First-principles data

oxygen adatom on nickel (100) | r²SCAN+rVV10 (remark: this method missed its lab check on barriers) | lowest hopping diffusion barrier: 0.806 eV
single Mn adatom on free-standing monolayer h-BN with one B monovacancy under 4% biaxial tensile strain | RPBE on r²SCAN+rVV10 geometries (remark: the same calculation in r2SCAN+rVV10 missed its lab check) | adsorption energy at the most stable site, relative to the isolated atom (positive = bound): 7.78 eV | energy at the penetration transition state, referenced to the free atom: -7.49 eV | ΔE at the most stable site, relative to an adatom on the defect-free sheet: -7.86 eV | energy relative to an adatom on the pristine sheet at the transition state for passing through: -7.56 eV
clean a-InGaZnO4 surface, etch step (*Br)(*O)2ZnBr → the surface without it + ZnBr2(g) (ZnBr2 leaving; once the site has reacted with 2 HBr), at the Zn that starts bonded to O at 1.92, O at 2.03, Br at 2.33 and Br at 2.63 Å, whose 1.92 Å bond breaks, whose 2.03 Å bond breaks, 1.16 nm² cell | RPBE//r²SCAN+rVV10 (remark: not checked against measurements; one patch of a glass that a learned potential made; other bonds change too) | reaction energy E_rxn with the separated products as the final state: 0.37 eV | E_des of the gaseous product: 0.47 eV
antiparallel bilayer of CdI2-type ZnCl2 on PtS2 midway between AbC AcB and AbC BaC stacking, stacking notation starts at the bottom, capitals mark anions, common in-plane lattice imposed on the layers | DFT (LDA) (remark: not checked against measurements) | total energy relative to the AbC AcB stacking: 11.93 meV per unit cell | interlayer distance between facing atomic planes: 3.067 Å | electrostatic potential difference (vacuum above minus vacuum below): 172.8 mV
the gas-phase protolysis SiF3OCH3 + CH3OH → SiF2(OCH3)2 + HF | PW6B95-D3(BJ)//ωB97X-D3(BJ) | H(products) − H(reactants) at 298 K: 31.2 kJ/mol
gas-phase dissociative electron attachment e⁻ + ScCl2(NEt2) → ScCl2⁻ + NEt2 | ωB97M-V//ωB97X-D3(BJ) (remark: not checked against measurements; unsure, as CCSD(T) disagrees) | thermochemical threshold at 0 K: 2.24 eV
GaN (0001) slab carrying 0.75 Cl per top Ga, etch step *GaCl2 + *N + HF(g) + HF(g) → *GaCl2-F + *N-H + HF(g), where F is shared with Ga and Ga (HF splitting its H-F bond over GaCl2 and N, with a second HF as the proton's relay), periodic surface cell, 1.05 nm² in area | HSE06-D3(BJ)//r²SCAN+rVV10 (remark: not checked against measurements; the polar slab has an unscreened field) | coadsorption energy of the two molecules before reaction (negative = bound): -0.89 eV
cubic NiSi2 (Fm-3m, no. 225), fluorite structure, uniaxial tension along [100], all other stress components relaxed | DFT-r2SCAN (remark: past the first instability in r2SCAN) | energy relative to the unstrained structure at 70% tensile strain: 1063.6 meV per atom
SiH2CH3 on Si-terminated CoSi2(111) with 1.3 iPr-amd nm⁻² preadsorbed, 1.49 nm² cell, iPr-amd: N,N'-diisopropylacetamidinate | r²SCAN+rVV10//rev-vdW-DF2 (remark: the same calculation in rev-vdW-DF2 missed its lab check on clean surfaces; the clean surface's cell may differ in width) | adsorption energy relative to that on the clean surface (positive = destabilized): 0.09 eV
a Si vacancy near the interface of HfO2/SiO2 on Si(110), 0.8 Å into the Si from interface 1, the upper (110) face of Si against SiO2, at a site bonded to 1 O + 3 Si | DFT-HSE06 (remark: one site in one model; one charge is only metastable; includes a wider rearrangement of the stack; the carrier is trapped on other atoms nearby; this method missed its lab check) | -1/-2 CTL with respect to the VBM of Si: 1.48 eV | E_C − E_t (-1/-2, Si): -0.35 eV | (-1/-2) charge transition level above the a-SiO2 VBM: 5.02 eV | (-1/-2) charge transition level below the CBM of amorphous SiO2: 2.45 eV | (-1/-2) charge transition level above the a-HfO2 VBM: 4.34 eV | (-1/-2) charge transition level below the CBM of amorphous HfO2: 1.22 eV
gaseous SiF3(hmds), name: (bis(trimethylsilyl)amino)trifluorosilane | binary-encounter-Bethe (BEB) theory on Hartree-Fock orbitals with an ωB97M-V threshold (remark: not checked against measurements) | Maxwell-averaged electron ionisation rate coefficient ⟨σv⟩ at T_e = 2 eV: 3.3e-16 m³/s | Maxwell-averaged electron ionisation rate coefficient ⟨σv⟩ at T_e = 3 eV: 3.4e-15 m³/s | Maxwell-averaged electron ionisation rate coefficient ⟨σv⟩ at T_e = 5 eV: 2.7e-14 m³/s | Maxwell-averaged electron ionisation rate coefficient ⟨σv⟩ at T_e = 10 eV: 1.7e-13 m³/s
a-Ga-Zn-O (cation ratio Ga:Zn = 2:1), O atom (bonded to 2 Ga and 1 Zn; 3.52 Å from the defect) at interstitial H (charge +1; as a hydroxyl; nearest metals Ga at 2.3 Å, Ga at 2.4 Å, Ga at 2.6 Å, Zn at 2.6 Å and Zn at 3.0 Å) | HSE06 on r²SCAN geometries (remark: such values missed their lab check; a learned potential made the glass) | oxygen-17 quadrupolar coupling C_Q: 6.20 MHz
beta-Ga2O3 (C2/m), Rh on Ga's site, on the Ga site with 6 O neighbours at a mean 2.00 Å, net spin 1 μB at charge +1 and 0 μB at charge 0 | DFT-r2SCAN (remark: such barriers missed their lab check, and real ones can be far lower) | E_b,n (classical, CC diagram, q = +1 before capture): 0.64 eV | Marcus barrier for electron capture in charge state +1: 0.68 eV
an extra He atom in amorphous WN, in one cell, at the most stable site, with nearby atoms N 2.33, N 2.38, N 2.39, N 2.41, N 2.42, N 2.42, N 2.48, W 2.69, W 2.87, W 2.89, W 2.94, W 2.96, W 3.21, W 3.22 Å away | DFT-r2SCAN (remark: a learned potential made the glass) | AIM charge of He: -0.05 e | approximate partial atomic volume of helium: 5.0 Å^3 | maximum atomic displacement in the host (occurring for N): 1.13 Å
α-quartz GeO2, Y_{Ge}-Y_{Ge} pair, charge 0, atom: O with 1 O at 1.47 Å, 1 Ge at 1.81 Å and 1 Y at 2.52 Å, part of the defect | DFT-r2SCAN | ground-state q_Bader(O): -0.74 e | change in O Bader charge relative to the perfect crystal: 0.52 e
the gas-phase reaction Rh(C5Me5)(chd) → Rh(chd) + C5Me5, chd: 1,3-cyclohexadiene | a collision-limit estimate on CCSD(T)//PBE0-D3(BJ) (remark: not checked against measurements; a structure keeps a stray imaginary mode) | log10 of the upper-bound first-order rate constant (s⁻¹) in the high-pressure limit at 200 °C: -31.2 | log10 of the upper-bound first-order rate constant (s⁻¹) in the high-pressure limit at 300 °C: -22.1 | log10 of the upper-bound first-order rate constant (s⁻¹) in the high-pressure limit at 400 °C: -15.8